Computed values

compound & case & theory & remark & ΔE_f [NH3(g)/H2(g) reference] [eV] & ΔE_ads relative to the clean surface (positive = weaker adsorption) [eV] \\
\hline
N adatom on Si-precovered tetragonal MoSi2(112) (Si termination plus 16.9 Si adatoms/nm²) & slab cell with a surface area of 1.24 nm² & RPBE//rev-vdW-DF2 & the same calculation in rev-vdW-DF2 missed its lab check on clean surfaces; the surface itself rearranges; the layer rearranges into a lower form than its reference; the layer has a lower arrangement that the search missed & 0.48 & 0.19 \\